{"compound": "Ca3Zn8In3", "space_group": "C2/m", "system": "neutral In vacancy (12-fold site), 28-atom cell", "method": "HSE06 hybrid DFT", "DOS near EF (about ±0.4 eV) [states/eV per atom]": 0.370}
{"compound": "orthorhombic Ru₃Nb₂TaGeSi₂", "space_group": "#38", "method": "DFT (PBEsol)", "mean atomic volume [Å^3/atom]": 15}
{"compound": "trigonal ZrHfCN", "space_group": "#156", "system": "O dopant on a N site (site 1 of 3), 1 of 9 replaced", "method": "HSE06 hybrid DFT", "DOS near EF (about ±0.4 eV) [states/eV per atom]": 0.195}
{"compound": "monoclinic Al₃Zn₂La₂", "space_group": "#11", "system": "neutral missing La atom (12-fold site), vs. pure elements, 28 atoms/cell", "method": "HSE06 hybrid DFT", "remark": "doubtful: it includes the strain energy of another functional's geometry", "ΔEf [eV]": 4.2}
{"compound": "cubic Al₂Ni₆Y₃", "space_group": "#229", "system": "Zr dopant on an Y site, 1 of 12 replaced", "method": "PET-OMAD-S (machine-learned potential)", "ΔE_sub [eV]": 0.0}
{"compound": "tetragonal ZnLaCa", "space_group": "#107", "system": "(110) surface, 12.7-Å-thick slab", "method": "SevenNet-l3i5 (machine-learned potential)", "surface energy γ [J m-2]": 0.4}
{"compound": "tetragonal Mo₄VSi₁₀", "space_group": "#139", "system": "As dopant on a Si site (site 1 of 5), 10% As substitution", "method": "r2SCAN meta-GGA", "a-axis length [Å]": 3.205, "c-axis length [Å]": 39.13, "average distance from the impurity site to the 10 nearest atoms [Å]": 2.636, "ΔV_atom/V_atom [%]": 1.477}
{"compound": "MgPd2Cu", "space_group": "P4/mmm", "system": "neutral C interstitial, 32-atom cell", "method": "r2SCAN meta-GGA", "DOS near EF (about ±0.4 eV) [states/eV per atom]": 0.267}